Computed values

r2SCAN+rVV10 run on β-Si3N4(0001) with NH2 and NH coverages of 6.0 and 6.0 nm⁻², band of the symmetric N-H stretch of NH2 bonded to Si (one mode per cell) at the reacting site before the step N-H* + N-HfCl3* → (N)2HfCl2* + HCl (earlier: HfCl4 binds at N-H and loses Cl as HCl), A_cell = 1.5 nm² (remark: such values missed their lab check in r2SCAN+rVV10) finished: wave number (harmonic) = 3550 1/cm, fundamental frequency in the Morse oscillator model = 3392 1/cm, harmonic frequency of the deuterated isotopologue (D replacing H) = 2568 1/cm
GGA-PBEsol run on amorphous SiO2 slab bearing 4.1 OH per square nanometer of surface, band of the O-C stretch of CH3 bonded to O (one mode per cell) at the reacting site after the step O-H* + SiMe3(OMe) → O-SiMe2(OMe)* + CH4, A_cell = 1.5 nm² (remark: such values missed their lab check in r2SCAN+rVV10; one small patch, and a learned potential made the glass; the product may have lower forms) finished: wave number (harmonic) = 1053 1/cm